Formula & Symmetry & Theory & Energy of formation [eV per atom] & measured \\
\hline
matlockite-type SrBrF & - & r2SCAN & -3.39 & - \\
tetragonal Ba$_2$MgF$_6$ & I4/mmm, no. 139 & r2SCAN & -4.07 & - \\
monoclinic Li$_8$Bi$_2$PdO$_{10}$ & C2/m, no. 12 & r2SCAN & -1.65 & - \\
hexagonal Li$_5$Ni$_3$N$_3$ & P$\bar{6}$2m, no. 189 & r2SCAN & -0.41 & - \\
SbSeS5 & P1 & r2SCAN+rVV10 & -0.01 & - \\
triclinic KAlH$_4$P$_4$O$_{14}$ & P$\bar{1}$, no. 2 & r2SCAN+rVV10 & -2.23 & - \\
Nb2VSe4 & C2/m & r2SCAN & -1.05 & - \\
monoclinic Ag2 F6 Ru1 & C2/m & r2SCAN & -1.67 & - \\
monoclinic Ba$_3$SrMg$_2$Si$_4$O$_{14}$ & Cm, no. 8 & r2SCAN & -3.23 & - \\
w-BN & P6$_3$mc, no. 186 & r2SCAN & -1.30 & formation enthalpy -262 kJ/mol (w-BN (wurtzitic), 298 K, derived from measured w-BN to h-BN transformation enthalpy, differential scanning calorimetry) \\
Pd(BF4)F & P4/n & r2SCAN & -2.33 & - \\
orthorhombic YAlC & Cmcm, no. 63 & r2SCAN+rVV10 & -0.53 & - \\
HfTi2N4 & Cmcm & r2SCAN & -1.74 & - \\
rhombohedral MgAl$_2$Se$_2$S$_2$ & R$\bar{3}$m, no. 166 & r2SCAN+rVV10 & -1.28 & - \\
SrTeO4 & Pbcn & r2SCAN & -1.96 & - \\
tetragonal CuCdF$_4$ & I4/mcm, no. 140 & r2SCAN & -2.17 & - \\